DFT results

With LDA, we obtain for orthorhombic CoGaSn (Ima2, No. 46) an average DOS within approximately ±0.4 eV of the Fermi level of 0.763 states/eV per atom.
Calculations on tetragonal BaAl₂Sn₂ (P4/nmm, No. 129) with r2SCAN+SOC yield an average DOS within approximately ±0.4 eV of the Fermi level of 0.327 states/eV per atom.
Calculations on beta-hafnium with r2SCAN yield an average DOS within approximately ±0.4 eV of the Fermi level of 1.857 states/eV per atom, an elastic tensor component C11 of 62.83 GPa, an elastic tensor component C12 of 123.2 GPa and an elastic tensor component C44 of 56.87 GPa.
With PBEsol, we obtain for neutral Krᵢ in tetragonal Ba₃Ga₂ (P4/mbm, No. 127) (simulation box of 30 atoms) an average DOS within approximately ±0.4 eV of the Fermi level of 1.120 states/eV per atom.
Calculations on a neutral La vacancy (site 1 of 5) in La12Y3In (P4/mmm) (32-atom cell) with PBEsol yield an average DOS within approximately ±0.4 eV of the Fermi level of 1.433 states/eV per atom.
With r2SCAN, we obtain for Zr₃AlC₂ MAX phase an average DOS within approximately ±0.4 eV of the Fermi level of 0.275 states/eV per atom.
With PBEsol, we obtain for Sc5ZrRh6 (C2/m) an average DOS within approximately ±0.4 eV of the Fermi level of 0.534 states/eV per atom.
With PBEsol, we obtain for orthorhombic Mn₂VCo₄Ga (Amm2, No. 38) (remark: doubtful: it relaxed to a cell whose proportions differ from the given one's by over 8%) an average DOS within approximately ±0.4 eV of the Fermi level of 0.642 states/eV per atom, a spin polarisation near the Fermi level of 49.48 %, a highest spin moment of any atom of 2.981 μB and a mixing enthalpy with respect to I4/mmm Mn₃Co₄Ga and I4/mmm V₃Co₄Ga of -27.09 meV atom⁻¹.
With r2SCAN, we obtain for neutral V_B (8-fold site) in orthorhombic ScMoB₂ (Amm2, No. 38) (simulation box of 28 atoms) an average DOS within approximately ±0.4 eV of the Fermi level of 0.446 states/eV per atom.
Calculations on Pt_As in monoclinic Sb₂AsS₂ (C2/m, No. 12) (1-in-6 replacement) with rVV10 yield an average DOS within approximately ±0.4 eV of the Fermi level of 0.139 states/eV per atom.
Calculations on Si substituting for Ge (4-fold site) in La2Zn4SnGe3 (C222) (1 in 9) with HISS yield an average DOS within approximately ±0.4 eV of the Fermi level of 0.289 states/eV per atom.
Calculations on In2GaTe3 (P-3m1) with LAK yield an average DOS within approximately ±0.4 eV of the Fermi level of 0.414 states/eV per atom.
With HSE06, we obtain for neutral V_Au (9-fold site) in tetragonal BaAu₃Si (I4mm, No. 107) (simulation box of 25 atoms) an average DOS within approximately ±0.4 eV of the Fermi level of 0.310 states/eV per atom.
Calculations on Co_Ru in tetragonal SrRu₂SiP (I4mm, No. 107) (1-in-10 replacement) with HSEsol yield an average DOS within approximately ±0.4 eV of the Fermi level of 0.295 states/eV per atom.
With rVV10, we obtain for A15 trimolybdenum silicide (Pm3̄n, No. 223) an average DOS within approximately ±0.4 eV of the Fermi level of 0.495 states/eV per atom.
With SOGGA, we obtain for neutral V_Sc (8-fold site) in tetragonal Sc₃Ir₂Cu (P4/mmm, No. 123) (simulation box of 24 atoms) an average DOS within approximately ±0.4 eV of the Fermi level of 0.509 states/eV per atom.
Calculations on orthorhombic V₃N₅ (Cmcm, No. 63) with PBEsol yield an average DOS within approximately ±0.4 eV of the Fermi level of 0.126 states/eV per atom.
With TASK, we obtain for neutral Si_Ni (site 3 of 3) in tetragonal Ca₂Ni₄InSi₃ (P4̄m2, No. 115) (simulation box of 30 atoms) an average DOS within approximately ±0.4 eV of the Fermi level of 0.464 states/eV per atom.
Calculations on Ta3Nb2VC6 (C2/m) with TM yield an average DOS within approximately ±0.4 eV of the Fermi level of 0.398 states/eV per atom.
With TASK, we obtain for Ti2TaB6 (P-31m) an average DOS within approximately ±0.4 eV of the Fermi level of 0.205 states/eV per atom.
Calculations on neutral V_Ni (next to 8 Ni and 4 Sb) in tetragonal CoNi₆Sb (P4/mmm, No. 123) (simulation box of 32 atoms) with rMS-RPBEl yield an average DOS within approximately ±0.4 eV of the Fermi level of 0.887 states/eV per atom, a spin polarisation near the Fermi level of -53.83 %, a total magnetic moment per cell of 17.97 μB and a highest spin moment of any atom of 1.939 μB.
With r2SCAN+SOC, we obtain for CaLaPdAg (Pm) an average DOS within approximately ±0.4 eV of the Fermi level of 0.670 states/eV per atom.
Calculations on tetragonal Ta₂Nb (I4/mmm, No. 139) with HSE06 yield an average DOS within approximately ±0.4 eV of the Fermi level of 1.118 states/eV per atom.
Calculations on Pd_Pt (site 2 of 4) in tetragonal Pt₉Zn₂Sn (P4/mmm, No. 123) (1-in-18 replacement) with PBEsol yield an average DOS within approximately ±0.4 eV of the Fermi level of 0.709 states/eV per atom.